Simulation summary

Crystal  Case  Functional  Remark  Shortest bond length C-H [Å]  Longest bond length C-H [Å]  Bond length C-N [Å]  Bond length C-C [Å]  Height above the adsorbate-free surface's top heavy atom [Å]
OH-terminated m-HfO2(001) (7.6 bridging OH nm⁻²)  C atom (in C12H29N3Ta; bonded to 2 H, N and C; one of 4 alike) of the adsorbed product of the step O-H* + Ta(NtBu)(NEt2)3 → O-Ta(NtBu)(NEt2)2* + HNEt2, coverage = 0.95/nm2  r2SCAN+rVV10  the product may have lower forms  1.09  1.10  1.47  1.52  3.9